Computed values

SnGeSTe (Pmc21)
functional: DFT (PBEsol)
remark: doubtful: the gap is so narrow that the bands may be crossed or inverted
theoretical band gap: 0.11 eV

HfSnGeSiO8 (I-4), 1 + 1 superlattice
functional: DFT (PBEsol)
density: 7.264 g/cm³
mean distance to the nearest neighbour: 1.786 Å
lattice constant a: 4.760 Å
lattice constant c: 10.61 Å
mean distance from Sn to its 4 nearest neighbours: 2.073 Å
mean distance from Hf to its 4 nearest neighbours: 2.117 Å

monoclinic AlAs2BGa2N2 (Pm, monoclinic), 1/1 superlattice
functional: DFT (PBEsol)
formation energy: -0.21 eV/atom

monoclinic Al3As2Ga3P4 (Cm, monoclinic), 2/2 superlattice
functional: PBEsol+D3
volume: 21.0 Å³/atom

B2CTe, sheet, two layers, parallel, B over B
functional: DFT-LDA
remark: doubtful
work function: 3.23 eV

hexagonal MoS2Se2W (P-6m2, hexagonal), 2/2 superlattice
functional: MACE-MPA-0+D3(BJ) (machine-learned potential)
formation energy: -0.81 eV/atom

orthorhombic lanthanum nickel carbide (LaNiC2) (Amm2, orthorhombic)
functional: DFT (PBEsol)
density of states within about 0.4 eV of the Fermi level: 0.449 states/eV per atom

monoclinic AsI2SSbSe (Pm, monoclinic), 1/1 superlattice
functional: HSE06@PBE
theoretical band gap: 1.86 eV